Calculated properties

| crystal | case | functional | remark | result |
|---|---|---|---|---|
| aqueous cleavage of the Si-O bond of Si(OH)3-OH by F⁻ with NH4⁺ | 3 more waters included explicitly, 1 mol dm⁻³ etchant with its components already associated, proceeds associatively | ωB97M-V/C-PCM//B3LYP-D4 | this method missed its lab check | ΔG of the reactant complex vs. separated reactants (25 °C) 6.3 kJ mol⁻¹; G_rel of the 1st TS (forming Si–F bond, 25 °C, zero at separated reactants) 41.2 kJ mol⁻¹; Gibbs energy of the addition intermediate at 25 °C measured from the isolated reactants 19.1 kJ mol⁻¹; G_rel of transition state 2 (H transfer and Si–O bond rupture, 25 °C, zero at the isolated reactants) 45.7 kJ mol⁻¹; Gibbs free energy of the product complex relative to the separated reactants at 25 °C 22.4 kJ mol⁻¹ |
| breaking of the Si–O bond by an aqueous F⁻ ion in a Si(NH₂)(OH)₂-OSiH₃ cluster representing silicon oxynitride | 3 additional explicit H₂O, etchant at 1 mol L⁻¹, associative reaction path | DLPNO-CCSD(T)/CBS//B3LYP-D4 plus ωB97M-V/SMD solvation | this method missed its lab check | ΔG of the reactant complex vs. separated reactants (25 °C) 21.4 kJ mol⁻¹; G_rel of the 1st TS (forming Si–F bond, 25 °C, zero at separated reactants) 40.3 kJ mol⁻¹; Gibbs energy of the addition intermediate at 25 °C measured from the isolated reactants 26.5 kJ mol⁻¹; free energy of the second transition state (Si–O bond breaking) relative to the isolated reactants at 25 °C 64.1 kJ mol⁻¹; Gibbs free energy of the product complex relative to the separated reactants at 25 °C 11.0 kJ mol⁻¹ |
| aqueous cleavage of the In-O bond of [In(OH)3-OSi(OH)3]⁻ (a cluster model of a silicate of In) by acid hydrolysis with H3O⁺ | hydrolysis in 1 M etchant with 3 extra explicit solvent waters | PBE0-D3(BJ)/SMD//B3LYP-D4 | this method missed its lab check; includes the metal's uptake of water; the metal may hold too few waters; forms with a further bridge, which can be much lower, were left out | ΔG of the reactant complex vs. separated reactants (25 °C) -48.5 kJ mol⁻¹; transition-state Gibbs energy with respect to the separated reactants (In–O scission, 25 °C) -15.1 kJ mol⁻¹; Gibbs free energy of the product complex relative to the separated reactants at 25 °C -38.1 kJ mol⁻¹ |
| Si-O bond breaking by the HF/H₃O⁺ pair in the water-solvated Si(OSiH₃)(CH₃)₂-OSiH₃ cluster model of a low-dielectric-constant organosilicate | direct reaction with 1 M pre-associated etchant without forming an adduct, 3 extra explicit solvent waters | LC-ωPBE-D3(BJ)/SMD//B3LYP-D4 | this method missed its lab check | ΔG of the reactant complex vs. separated reactants (25 °C) 31.5 kJ mol⁻¹; relative Gibbs energy of the TS at 25 °C (Si-F formation, Si-O cleavage and 3 H transfers, separated reactants = 0) 82.1 kJ mol⁻¹; Gibbs free energy of the product complex relative to the separated reactants at 25 °C 15.2 kJ mol⁻¹ |
| aqueous-phase Si–N bond cleavage by H2O in the silicon nitride model cluster Si(NH₂)₂F-NHSiH₃ | neat H₂O, associative path, 3 added explicit H₂O | ωB97M-V/SMD//B3LYP-D4 | this method missed its lab check | ΔG of the reactant complex vs. separated reactants (25 °C) 17.6 kJ mol⁻¹; G_rel of the 1st TS (forming Si–O bond, 25 °C, zero at separated reactants) 41.8 kJ mol⁻¹; G(first intermediate, adduct) − G(separated reactants) at 25 °C 40.2 kJ mol⁻¹; G(TS2, 3 H transfers) − G(separated reactants) at 25 °C 64.3 kJ mol⁻¹; ΔG of the second intermediate vs. separated reactants (adduct, 25 °C) -25.5 kJ mol⁻¹; ΔG‡ for H transfer via TS3 measured from the separated reactants at 25 °C 29.8 kJ mol⁻¹ |
| aqueous cleavage of the Sn-O bond of Sn(OH)3-OZn(OH)(H2O)2 (a cluster model of an oxide of In, Ga, Zn or Sn, such as IGZO or ITO) by HF | explicit solvation by 3 further H2O, 1 mol dm⁻³ etchant, mechanism in which the metal first coordinates the new ligand | ωB97M-V/SMD//B3LYP-D4 | this method missed its lab check; includes the metal's uptake of water; the metal may hold too few waters; forms with a further bridge, which can be much lower, were left out | ΔG of the reactant complex vs. separated reactants (25 °C) -112.9 kJ mol⁻¹; G_rel of the 1st TS (forming Sn–F bond, 25 °C, zero at separated reactants) -65.1 kJ mol⁻¹; G_rel of the 1st intermediate (intact bond, new metal-bound group other than H2O, T = 25 °C, referenced to separated reactants) -136.7 kJ mol⁻¹; G(TS2, 2 H transfers) − G(separated reactants) at 25 °C -74.8 kJ mol⁻¹; Gibbs energy of the 2nd intermediate with respect to the infinitely separated reactants at 25 °C (bond retained, new group other than water coordinated to the metal) -78.7 kJ mol⁻¹; relative Gibbs energy of TS3 (Sn-O scission, 25 °C, separated reactants = 0) -74.0 kJ mol⁻¹ |
| H₃O⁺-assisted Si–N bond scission by HF in water at a corner Si(NH₂)-NH unit of the silicon nitride cage cluster Si₄(NH)₆ with its remaining corners capped by H | direct reaction with 1 M pre-associated etchant without forming an adduct, 3 extra explicit solvent waters | PBE0-D3(BJ)/SMD//B3LYP-D4 | this method missed its lab check | ΔG of the reactant complex vs. separated reactants (25 °C) -37.6 kJ mol⁻¹; relative Gibbs energy of the TS at 25 °C (Si-F formation, Si-N cleavage and 2 H transfers, separated reactants = 0) -17.5 kJ mol⁻¹; Gibbs free energy of the product complex relative to the separated reactants at 25 °C -176.8 kJ mol⁻¹ |
| attack of aqueous HF on native silicon oxide (modeled by the Si(OSiH₃)₂(SiH₃)-H cluster) with rupture of the Si–H bond | 3 additional explicit H₂O, etchant at 1 mol L⁻¹, associative reaction path | ωB97M-V/C-PCM//B3LYP-D4 | this method missed its lab check | ΔG of the reactant complex vs. separated reactants (25 °C) 38.8 kJ mol⁻¹; G(TS1) − ΣG(isolated reactants) at 25 °C (Si–F bond formation and 2 H transfers) 62.6 kJ mol⁻¹; Gibbs energy of the addition intermediate at 25 °C measured from the isolated reactants 57.8 kJ mol⁻¹; ΔG‡ of TS2 (Si–H scission with H transfer, 25 °C) measured from the separated reactants 85.1 kJ mol⁻¹; Gibbs free energy of the product complex relative to the separated reactants at 25 °C -74.8 kJ mol⁻¹ |
| Si–O bond cleavage in Si(OH)₂F-OSi(OH)₃ (a cluster model of SiO₂) by H₂F₃⁻ in aqueous solution | 3 additional explicit H₂O, etchant at 1 mol L⁻¹, associative reaction path | ωB97M-V/SMD//B3LYP-D4 | this method missed its lab check | ΔG of the reactant complex vs. separated reactants (25 °C) 5.8 kJ mol⁻¹; G(TS1) − ΣG(isolated reactants) at 25 °C (Si–F bond formation and 2 H transfers) 18.6 kJ mol⁻¹; G(first intermediate, adduct) − G(separated reactants) at 25 °C -1.4 kJ mol⁻¹; relative free energy of the second transition structure (H transfer) at 25 °C, with the sum of the isolated reactants set to zero 18.2 kJ mol⁻¹; ΔG of the second intermediate vs. separated reactants (adduct, 25 °C) 16.6 kJ mol⁻¹; relative Gibbs energy of TS3 (Si-O scission, 25 °C, separated reactants = 0) 20.2 kJ mol⁻¹ |
| the aqueous oxidation of the Si-Ge bond of Si(GeH3)(OH)2-GeH3 (a cluster model of SiGe) by H2O2 with NH3 | 3 further explicit waters, etchant at 1 mol/L, its parts already together, multistep oxidation | LC-ωPBE-D3(BJ)/SMD//B3LYP-D4 | this method missed its lab check | ΔG of the reactant complex vs. separated reactants (25 °C) 16.7 kJ mol⁻¹; ΔG_TS1 referenced to the separate reactants (Si–O bond making and H transfer, T = 25 °C) 42.7 kJ mol⁻¹; Gibbs energy of the addition intermediate at 25 °C measured from the isolated reactants 30.8 kJ mol⁻¹; free energy of the second transition state (formation of the Ge-O bond, cleavage of the Si-Ge and O-O bonds and hydrogen transfer) with respect to the isolated reactants at 25 °C 62.5 kJ mol⁻¹; Gibbs free energy of the product complex relative to the separated reactants at 25 °C -440.4 kJ mol⁻¹ |
| the aqueous cleavage of the Si-Si bond of Si(BH3⁻)(SiH3)(OH)-SiH3 (a cluster model of silicon with boron) by F⁻ | 3 further explicit waters, etchant at 1 mol/L, direct path with no adduct | PBE0-D3(BJ)/SMD//B3LYP-D4 | this method missed its lab check; continuum solvation is poor at so high a charge | ΔG of the reactant complex vs. separated reactants (25 °C) 23.0 kJ mol⁻¹; Gibbs free energy change from the isolated reactants to the first transition state, where the silicon–fluorine bond forms and the silicon–silicon bond breaks, at 25 °C 91.5 kJ mol⁻¹; relative Gibbs energy ΔG of the intermediate (bond cleaved, incoming group bound to the central atom, 25 °C, separated reactants as zero) 60.0 kJ mol⁻¹; relative free energy of the second transition structure (H transfer) at 25 °C, with the sum of the isolated reactants set to zero 65.2 kJ mol⁻¹; Gibbs free energy of the product complex relative to the separated reactants at 25 °C -18.4 kJ mol⁻¹ |
| the aqueous cleavage of the Si-O bond of Si(OH)2(O⁻)-OSiH3 (a cluster model of SiO2 in an alkali) by HF with H3O⁺ | 3 further explicit waters, etchant at 1 mol/L, its parts already together, associative path | ωB97M-V/C-PCM//B3LYP-D4 | this method missed its lab check | ΔG of the reactant complex vs. separated reactants (25 °C) -106.7 kJ mol⁻¹; G_rel of the 1st TS (forming Si–F bond, 25 °C, zero at separated reactants) -69.4 kJ mol⁻¹; G(first intermediate, adduct) − G(separated reactants) at 25 °C -93.5 kJ mol⁻¹; relative free energy of the second transition structure (H transfer) at 25 °C, with the sum of the isolated reactants set to zero -90.1 kJ mol⁻¹; ΔG of the second intermediate vs. separated reactants (adduct, 25 °C) -92.5 kJ mol⁻¹; Gibbs free energy of the product complex relative to the separated reactants at 25 °C -126.7 kJ mol⁻¹ |
| Si(OH)₂F-OSiH₃ + OH⁻ + N(CH₃)₄⁺ reaction (aqueous, Si-O cleavage, SiO₂ cluster model) | 3 more waters included explicitly, 1 mol dm⁻³ etchant with its components already associated, proceeds associatively | ωB97M-V/C-PCM//B3LYP-D4 | this method missed its lab check | ΔG of the reactant complex vs. separated reactants (25 °C) -34.7 kJ mol⁻¹; G(TS1) − ΣG(isolated reactants) at 25 °C (Si–O bond formation and 2 H transfers) 6.6 kJ mol⁻¹; Gibbs energy of the addition intermediate at 25 °C measured from the isolated reactants -39.4 kJ mol⁻¹; free energy of the second transition state (Si–O bond breaking) relative to the isolated reactants at 25 °C -4.2 kJ mol⁻¹; Gibbs free energy of the product complex relative to the separated reactants at 25 °C -41.1 kJ mol⁻¹ |
| Si-H scission by F⁻(aq) (SiGe model cluster: Si(GeH₃)(SiH₃)(OH)-H) | 3 additional explicit H₂O, etchant at 1 mol L⁻¹, associative reaction path | ωB97M-V/SMD//B3LYP-D4 | this method missed its lab check | ΔG of the reactant complex vs. separated reactants (25 °C) 21.9 kJ mol⁻¹; G_rel of the 1st TS (forming Si–F bond, 25 °C, zero at separated reactants) 39.4 kJ mol⁻¹; G(first intermediate, adduct) − G(separated reactants) at 25 °C 23.1 kJ mol⁻¹; Gibbs free energy change at 25 °C from the separated reactants to the second intermediate, with the bond broken and a new group bonded to the central atom 82.7 kJ mol⁻¹; TS3 Gibbs energy vs. free reactants (2 H transfers, 25 °C) 83.9 kJ mol⁻¹; Gibbs free energy of the product complex relative to the separated reactants at 25 °C -41.0 kJ mol⁻¹ |
| aqueous cleavage of the Si-Si bond of SiH3-SiH3 (a cluster model of silicon) by water (helped by F⁻) | direct reaction in 1 M etchant without forming an adduct, 3 extra explicit solvent waters | ωB97M-V/SMD//B3LYP-D4 | this method missed its lab check | ΔG of the reactant complex vs. separated reactants (25 °C) 28.1 kJ mol⁻¹; relative Gibbs energy ΔG of the intermediate (bond cleaved, incoming group bound to the central atom, 25 °C, separated reactants as zero) 86.3 kJ mol⁻¹; G(TS2, 3 H transfers) − G(separated reactants) at 25 °C 91.5 kJ mol⁻¹; Gibbs free energy of the product complex relative to the separated reactants at 25 °C -56.1 kJ mol⁻¹ |
| reaction of the F⁻ anion with GeH₂(SiH₃)–SiH₃ (model compound for SiGe) that cleaves the Ge–Si linkage in water | direct reaction in 1 M etchant without forming an adduct, 3 extra explicit solvent waters | ωB97M-V/C-PCM//B3LYP-D4 | this method missed its lab check | ΔG of the reactant complex vs. separated reactants (25 °C) 43.6 kJ mol⁻¹; Gibbs energy of the first transition state relative to the separated reactants (Ge-F forms, Ge-O forms and Ge-Si breaks, 25 °C) 164.7 kJ/mol; relative Gibbs energy ΔG of the intermediate (bond cleaved, incoming group bound to the central atom, 25 °C, separated reactants as zero) 154.7 kJ mol⁻¹; relative free energy of the second transition structure (H transfer) at 25 °C, with the sum of the isolated reactants set to zero 160.9 kJ mol⁻¹; Gibbs free energy of the product complex relative to the separated reactants at 25 °C 55.9 kJ mol⁻¹ |